Calculated properties

| compound | symmetry | theory | remark | ΔE$_f$ [eV atom⁻¹] | experiment |
|---|---|---|---|---|---|
| Hf2WAl3 | R-3m | mBEEF | - | -0.36 | - |
| ordered NaLiS$_{0.5}$Se$_{0.5}$ | P4mm, tetragonal | DFT (PBEsol) | - | -1.19 | - |
| BaAuInGe2 | I4mm | HSE06 hybrid DFT | - | -0.45 | - |
| Mg3La3Cu2AuZn3 | Imm2 | HSE06 hybrid DFT | - | -0.36 | - |
| Br$_4$Cs$_2$O$_2$Os | C2/m, monoclinic | WC | - | -1.28 | - |
| Cu$_2$NiO$_2$Se$_2$Sr$_2$ | I4/mmm, tetragonal | r2SCAN meta-GGA | - | -1.49 | - |
| InAl2P2As | I-4m2 | MACE-MPA-0 (machine-learned potential) | - | -0.44 | - |
| CuInTe2 | Pmn21 | HSE06 hybrid DFT | doubtful: it includes the strain energy of another functional's geometry | -0.37 | CuInTe2 (I-42d): formation enthalpy -107.1 kJ/mol |
| Al$_2$As$_3$In$_2$N | Amm2, orthorhombic | DFT-LDA | - | -0.32 | - |
| PdRuZn$_2$ | Fm$\bar{3}$m, cubic | DFT (PBEsol) | - | -0.19 | - |
| ordered In$_{0.2}$Ga$_{0.8}$P$_{0.4}$Sb$_{0.6}$ | R3m, rhombohedral | AM05 | doubtful: it includes the strain energy of another functional's geometry | -0.17 | - |
| HfTi<sub>2</sub>Ga | Pmmm | GAM | - | -0.26 | - |
| Ga$_3$Ge$_2$Sc$_3$Zn | P$\bar{6}$2m, hexagonal | rSCAN | doubtful: it includes the strain energy of another functional's geometry | -0.60 | - |
| Cs2NaLiS2 | P-4m2 | PET-OMat-S (machine-learned potential) | - | -1.11 | - |
| Ga4AlP2As3 | R3m | DFT-LDA | doubtful: it includes the strain energy of another functional's geometry | -0.38 | - |
| AgCuGeHgS$_4$ | I$\bar{4}$, tetragonal | MS1 | doubtful: it includes the strain energy of another functional's geometry | -0.23 | - |
| ordered Cs$_{0.5}$Rb$_{0.5}$AgTe | P$\bar{3}$m1, trigonal | SevenNet-0+D3(BJ) (machine-learned potential) | - | -0.64 | - |
| NbW | Cmmm, orthorhombic | rMS-RPBEl | - | -0.05 | - |
| InAl3N2As2 | P3m1 | DFT (PBEsol) | - | -0.39 | - |
| AuCuNi$_2$ | Cmmm, orthorhombic | LAK | doubtful: it includes the strain energy of another functional's geometry | 0.16 | - |
| hexagonal Na$_3$P | P6$_3$/mmc, hexagonal | DFT-LDA | - | -0.38 | formation enthalpy -32 kcal/mol (Na3As type) |
| Al$_4$YZr | F$\bar{4}$3m, cubic | PET-MAD-S 1.6 (machine-learned potential) | - | -0.56 | - |
| Ag$_2$PbSe$_2$ | I4/mmm, tetragonal | HSE06 hybrid DFT | - | -0.25 | - |
| RbTaOIBr3 | P1, No. 1 | HSE06+D3(BJ) | - | -1.77 | - |